At the r²SCAN level, TaWIr2 in Pmma, no. 51 shows a real part of the dielectric function at 633 nm of 8.7 and an ε_2 at 633 nm of 21.
At the HSE level, CrTa2O5N in Pc shows a computed minimum direct band gap of 3.40 eV and a computed band gap with SOC of 3.40 eV.
According to HSE, LaCe3Pm2N6 in C2/m, no. 12 (remark: 4f levels left out) has a computed band-gap energy of 0.00 eV.
According to r²SCAN, Sc4RuCu2 in R-3m has an elastic shear modulus of 41.2 GPa, a modulus of elasticity in tension of 106 GPa, a Poisson's ratio (μ) of 0.29, a ρ of 5.18 g cm⁻³, a bulk modulus of elasticity of 83.3 GPa and a universal anisotropic index of 0.64.
According to r2SCAN+rVV10 shifted to the HSE06 gap, BiAsN in Cm has a refractive index n for 589 nm light polarised normal to (001) of 3.03, a refractive index at 589 nm for light polarized along a of 4.11 and an index of refraction along b at a wavelength of 589 nm of 4.17.
At the r2SCAN+rVV10 level, ZnGa2Cl6 in C2/c, no. 15 shows a centre of gravity of the occupied Cl 3p states with respect to the top of the valence band of -2.10 eV.
According to r2SCAN+rVV10, C2H8INS in P21/c, no. 14 has a formation enthalpy of -0.26 eV atom⁻¹.
According to r2SCAN+U, CsFePO4 in P21, no. 4 has a formation enthalpy of -2.32 eV atom⁻¹.
At the r²SCAN level, TiCr2Pt9 in P4/mmm, no. 123 shows a total magnetic moment per atom of 0.50 μ_B/atom.
According to r2SCAN+U, brownmillerite-type La2Co2O5 has a hole eff. mass (a direction) of 2.7 mₑ and a c-axis hole mass m_h,c of 4.4 mₑ.
According to r²SCAN, BaCuCm2O5 in P4/mbm has a volume per atom of 14.3 Å³/atom.
At the r²SCAN level, Y2CoRuZn in Imm2, no. 44 shows a ρλ along the worst axis of 30.4 ×10⁻¹⁶ Ω m².